First-principles data

## cubic LiBr(100)/hexagonal SrP(10-10) junction
r2SCAN+rVV10 with HSE06 band edges results
valence band step from the substrate to the film: -3.84 eV
conduction band step from the substrate to the film: 1.16 eV